According to r²SCAN, HfMoN₂ in #123 has an electronic density of states near the Fermi level (within about 0.2 eV) of 0.624 states/eV per atom and a mean carrier speed at the Fermi energy of 5.136 10⁵ m/s.

At the GFN1-xTB (tight binding) level, TaSi₅C₃Ge₃ in #156 shows a volume of 16.4 Å³ per atom.